α-PbO2-type SnO2, interstitial Sn, at the chemical potential limit most favorable to the defect; r2SCAN with HSE06 band edges (remark: further charges may be stable); E_form (E_F at midgap): -0.72 eV
tetragonal scheelite BiVO4 (I41/a), Pb on Bi's site, in the growth that favours it most; r2SCAN with HSE06 band edges; E_form (E_F at midgap): 0.29 eV
YSc2N3 (P-3m1), Y antisite on the Sc site, at the chemical potential limit most favorable to the defect; r2SCAN with HSE06 band edges; E_form (E_F at midgap): 0.23 eV
AgGeSbO5 (C2/c), Sb on Ge's site, in the growth that favours it most; r2SCAN with HSE06 band edges (remark: further charges may be stable); E_form (E_F at midgap): 0.72 eV
α-V2O5 (Pmmn), Mo substitutional on vanadium, at the chemical potential limit most favorable to the defect; r2SCAN+rVV10 with HSE06 band edges (remark: further charges may be stable); E_form (E_F at midgap): -0.64 eV
DyOF (R-3m), Cl on O's site, in the growth that favours it most; r2SCAN with HSE06 band edges; E_form (E_F at midgap): 0.68 eV
rutile TiO2, Ir substitutional on Ti, at the chemical potential limit most favorable to the defect; r2SCAN with HSE06 band edges (remark: further charges may be stable); E_form (E_F at midgap): 0.63 eV
CaBi2Ta2O9 (Cmc21), W on Ta's site, in the growth that favours it most; r2SCAN with HSE06 band edges; E_form (E_F at midgap): -0.28 eV